DFT results

[r²SCAN] orthorhombic BaZn2(BO3)2 [#19]: wavenumber of the most intense Raman band = 357 cm^-1, Raman peak area percent (strongest line) = 8, absolute Raman efficiency of the dominant peak = 11 ×10⁻⁹ per cm per sr, total Raman scattering efficiency S = 130 ×10⁻⁹ per cm per sr, Tr(ε_∞)/3 = 3.06
[r²SCAN] monoclinic Cu2HgSnSe3S [#8]: mean vibrational wavenumber of the Cu sublattice = 112 cm^-1, mean vibrational wavenumber of the Hg sublattice = 58 cm^-1, mean vibrational wavenumber of the Sn sublattice = 136 cm^-1, mean vibrational wavenumber of the Se sublattice = 150 cm^-1, mean vibrational wavenumber of the S sublattice = 250 cm^-1